Computed values

Q: What does r2SCAN meta-GGA give for cubic CuMn2Se4 (Fd-3m)?
A: The Cu local moment is -0.16 Bohr magnetons, the Mn local moment is 3.74 Bohr magnetons and the Se local moment is -0.13 Bohr magnetons.

Q: What does r²SCAN+rVV10 give for monoclinic CsScIn2Br6 (P2_1/c)?
A: The electric field gradient Vzz at Cs is -7.43 ×10²¹ V/m², the Cs-site field-gradient asymmetry parameter is 0.87, the magnitude of CQ(Cs) is 0.616 MHz, the highest Cs NQR frequency is 0.121 MHz, the electric field gradient Vzz at Sc is 0.76 ×10²¹ V/m² and the Sc-site field-gradient asymmetry parameter is 0.64.

Q: What does r2SCAN meta-GGA give for CaMgNi4 (F-43m)?
A: The ħω_p is 3.27 eV, the vF,rms is 2.85 ×10⁵ m/s, the figure of merit ρ0λ is 15.6 ×10⁻¹⁶ Ω m² and the degree of spin polarization of the current is 20 %.

Q: What does r²SCAN+rVV10 give for hexagonal CsSnSb (P6_3mc)?
A: The atomic volume is 40.7 Å3/atom.

Q: What does r2SCAN meta-GGA give for monoclinic ScGaSi (C2/m)?
A: The perceptual lightness L* is 79, the a* coordinate in CIELAB color space is 1, the b* coordinate in CIELAB colour space is 2 and the CIELAB chroma is 2.

Q: What does r2SCAN meta-GGA give for triclinic Mg2PtSn2 (P-1)?
A: The C45 is -0.4 GPa, the C46 is -0.1 GPa and the C56 is 2.0 GPa.

Task: estimate the r²SCAN+rVV10 result for triclinic C4H7K3O12P2 (P-1).
Answer: effective electron mass at 2° to the c direction 3.7 m₀ and me* (6° from [100]) 5.9 m₀

Task: estimate the r2SCAN meta-GGA result for rhombohedral SrHg(SeO3)2 (R-3).
Answer: energy offset between the first and second valence bands 0.49 eV